Formula & Space group & Case & Method & Result \\
\hline
YTeF & No. 194 & uniaxially strained by +1.2% along [11$\bar{2}$0] & HSE06 hybrid DFT & lattice constant a 4.151 Å; lattice constant c 19.60 Å; density 5.301 g/cm³; mean distance to the nearest neighbour 2.694 Å; shortest distance from Y to its first shell of neighbours 2.373 Å; longest distance from Y to its first shell of neighbours 3.019 Å \\
Co3Sn2Pd2Ni & P-4m2 & - & revTPSS & density of states within about 0.2 eV of the Fermi level 1.085 states/eV per atom; spin polarisation near the Fermi level -56.75 %; largest spin moment on one atom 1.465 μB \\
Al2B4SbAs5 & Cm & - & r2SCAN meta-GGA & density 4.744 g/cm³; mean distance to the nearest neighbour 2.161 Å; lattice constant a 13.43 Å; lattice constant b 3.582 Å; lattice constant c 8.985 Å; β of the conventional cell 106.0 ° \\
LaYMgAl & No. 99 & - & PET-OMat-S (machine-learned potential) & volume 27.3 Å³/atom \\
Cu$_{4}$Sn$_{2}$Te$_{5}$S & No. 8 & - & GGA-PBEsol & volume 24.9 Å³/atom \\
Pb$_{3}$Hg$_{2}$S$_{2}$Te$_{3}$ & No. 8 & uniaxially strained by +0.8% along [010] & GGA-PBEsol & lattice constant a 14.90 Å; lattice constant b 4.339 Å; lattice constant c 10.29 Å; density 8.580 g/cm³; mean distance to the nearest neighbour 2.834 Å; shortest distance from Te to its first shell of neighbours 2.750 Å \\
Fe2Pt2Ni5 & C2/m & - & r²SCAN-L & density of states within about 0.2 eV of the Fermi level 0.958 states/eV per atom; spin polarisation near the Fermi level -67.80 %; largest spin moment on one atom 2.849 μB \\
Mg$_{2}$SnGeP$_{4}$ & No. 82 & - & HSE03 & theoretical band gap 2.11 eV \\
YLuH$_{2}$O$_{2}$S$_{2}$ & No. 6 & - & BLYP & hole mass (harmonic mean over directions) 0.982 m_e \\
C6H6Se4 & P21 & at 2 GPa & HSE06+D3 & theoretical smallest direct gap 1.558 eV \\
Co$_{2}$B & No. 140 & under uniaxial strain of +1% in the [110] direction, other dimensions fixed & GGA-PBEsol & mean distance to the nearest neighbour 2.106 Å; shortest distance from Co to its first shell of neighbours 2.108 Å; longest distance from Co to its first shell of neighbours 2.660 Å \\
VRuNiSi3 & Pmm2 & - & HSE06 hybrid DFT & density of states within about 0.2 eV of the Fermi level 0.336 states/eV per atom \\